interstitial H in amorphous In-Ga-Zn oxide (In:Ga:Zn = 1:4:1) (32 sampled sites that can trap electrons, Fermi level at the conduction band minimum) was studied in HISS (remark: a learned potential made the glass), where its fraction of sites with stable charge state +1 equals 56 % and its fraction of sites with stable charge state -1 equals 44 %.

Within HSE06, interstitial F in zinc-blende BP in F-43m (remark: a lower state may be missing; this method missed its lab check) is found to have a highest stable charge state of 1 e and a minimum stable charge state of -1 e.

Within LAK + Boltzmann transport with a constant relaxation time, Na in Im-3m (r2SCAN structure) (remark: the same calculation in r2SCAN missed its lab check on Hall coefficients for a constant mean free path) is found to have an ordinary Hall coefficient for ω$_{cτ}$ ≪ 1 at 295 K (R$_{H}$ < 0 for electrons) of -2.35 ×10⁻¹⁰ m³/C.

Within PBEsol, ZrPdSb in Pnma (r2SCAN structure, axes b < a < c) is found to have a Fermi velocity averaged over the Fermi surface of 3.21 ×10⁵ m/s.

Within rev-vdW-DF2//r2SCAN+rVV10, H$_{2}$S adsorbed at a hydroxylated β-Ga$_{2}$O$_{3}$(010) surface with 5.8 singly coordinated and 5.8 bridging OH per nm² (coverage 0.73 per nm², intact) (remark: not checked against measurements) is found to have a binding energy to the surface (negative if bound) of -0.51 eV.

the gas-phase reaction InBr → In + Br was studied in ωB97M-V//PBE0-D3(BJ) (remark: not checked against measurements; spin-orbit coupling is treated only roughly), where its bond dissociation enthalpy (BDE) at 298 K equals 363.7 kJ mol⁻¹, its reaction Gibbs free energy at 298 K and 1 bar equals 337 kJ mol⁻¹, its reaction Gibbs free energy at 500 K and 1 bar equals 319 kJ mol⁻¹ and its reaction Gibbs free energy at 700 K and 1 bar equals 300 kJ mol⁻¹.

GaH(PH$_{3}$) → Ga(PH$_{3}$) + H (gas phase) was studied in B2GP-PLYP-D3(BJ)//ωB97X-D3(BJ) (remark: not checked against measurements), where its BDE at 0 K equals 2.72 eV.

A Ga atom (bonded to 4 O; 2.77 Å from the defect) at interstitial H (charge -1; as a hydroxyl; nearest metals Zn at 2.5 Å, Ga at 2.6 Å, Zn at 2.6 Å, Ga at 2.8 Å and In at 2.8 Å) in melt-quenched amorphous InGaZnO$_{4}$ (quench rate 270 K/ps) was studied in r²SCAN (remark: such values missed their lab check; a learned potential made the glass; it may ionize in a larger cell; metals trap two of the electrons, and in HSE06 such forms are almost never as stable as charge +1), where its gallium-71 quadrupolar coupling C_Q equals -20.0 MHz and its η$_{Q}$ equals 0.27.